Simulation summary

Task: estimate the HSE result for rhombohedral Lu2RuNi3 [R-3m] (remark: without LO-TO splitting).
Answer: highest optical phonon frequency at Γ 278 cm^-1

Q: What does r²SCAN give for rhombohedral dimolybdenum nitride [R-3m] (pressurized to 8 GPa) (remark: without LO-TO splitting)?
A: The highest optical phonon frequency at Γ is 651 cm^-1.

Task: estimate the MACE-MPA-0 (machine-learned potential) result for rhombohedral ordered Hg0.25Zn0.75Se0.5Te0.5 [R3m] ([1-100] axis strained uniaxially by +1%) (remark: without LO-TO splitting).
Answer: highest optical phonon frequency at Γ 202 cm^-1

Q: What does HISS give for hexagonal Sn2Se [P63/mmc] (remark: doubtful: it relaxed to a cell whose proportions differ from the given one's by over 8%; without LO-TO splitting)?
A: The highest optical phonon frequency at Γ is 145 cm^-1.